Calculated properties

## NbC [Fm-3m], In migration by the vacancy mechanism, on Nb's site, paired with a vacancy of Nb
RPBE on r2SCAN geometries results
remark: not checked against measurements; the ideal crystal is unstable in this method; an upper bound; activation energies built on it missed their lab check
activation energy for migration in three dimensions: 3.51 eV
highest transition-state energy among the impurity hops, referenced to the ground-state impurity–vacancy complex: 1.36 eV